## NaPbMnH6 (F-43m)
DFT (r2SCAN) results
magnetic moment: 0.22 μB/atom

## Mn2Hf2CSi2 (I4/mmm), spins ferromagnetic
AM05 results
magnetic moment: 0.21 μB/atom

## FeRh₄AuGa₂ (P4/mmm, No. 123), (001) plane strained biaxially by +3%, remaining dimensions unchanged
DFT (r2SCAN) results
magnetic moment: 0.63 μB/atom

## V3MnO8 (Cm)
hybrid DFT (HSE06) results
magnetic moment: 0.50 μB/atom